First-principles data

| Compound | Symmetry | Case | Functional | Remark | Result | expt. |
|---|---|---|---|---|---|---|
| Rh2SiAs | Pmc21 | - | DFT-HSE06 | - | density of states N(E) averaged over approximately EF ± 0.2 eV 0.117 states/eV per atom | - |
| krypton (Kr) | Fm-3m, No. 225 | at p = 4 GPa | HSE06+D3 | - | a-axis lattice constant 5.124 Å; density 4.138 g/cm³; avg. NN distance rNN 3.623 Å | Kr (solid, Fm-3m) at ambient pressure: density 3 g/cm³ (solid at low temperature) |
| CdAg2SiSe3Te | Cm, No. 8 | at p = 1.5 GPa | DFT-r2SCAN | - | electron effective mass m* 0.12 m₀ | - |
| Ni2CoFe4 | Fmm2, No. 42 | - | DFT-r2SCAN | - | cell volume per atom 11 Å3/atom | - |
| CrKCs2F6 | Fm-3m, No. 225 | - | DFT-HSE06 | - | bulk elastic modulus 36 GPa | - |
| ordered BaN3Br0.5Cl0.5 | Pm, No. 6 | - | HSE06+BSE | - | binding energy Eb of the lowest-energy direct exciton 2.446 eV; index of refraction at 589 nm (excitons included) 1.933 | - |
| TaSc2C2 | C2/c, No. 15 | -1% equibiaxial strain in (001) | DFT-HSE06 | - | computed energy gap 0.0 eV | - |
| ordered La2S0.5Se2.5 | Immm, No. 71 | - | DFT-r2SCAN | - | electron effective mass m* 0.49 m₀ | - |
| Pb4Mn | Fmmm, No. 69 | +1% equibiaxial strain in (001) | DFT-r2SCAN | not the ground state | d_max from Pb to its first coordination shell 3.405 Å; strain perpendicular to the (001) plane -0.296 % | - |
| ordered TaW0.2Mo0.8 | P4/mmm, No. 123 | - | DFT-r2SCAN | - | E_f -0.2 eV/atom | - |
| LiAs3O8 | C2/m, No. 12 | - | evGW@r²SCAN | - | computed energy gap 4.9 eV | - |
| scheelite-type barium molybdate | I4_1/a, No. 88 | uniaxial strain ∥ [100]: +3%, transverse dimensions constant | DFT-PBEsol | doubtful | electron effective mass m* 2.28 m₀ | - |